Calculated properties

r2SCAN+rVV10 gives Ba2NH (R-3m) a volume per atom of 23.0 Å³/atom. DFT (r2SCAN) gives perovskite TiNdO2N a volume per atom of 11.9 Å³/atom. r2SCAN+rVV10 gives cubic Bi3Th (Pm-3m, #221) a volume per atom of 29.9 Å³/atom. hybrid DFT (HSE06) gives cubic ThPtBa2O6 (Fm-3m, #225) a volume per atom of 15.4 Å³/atom.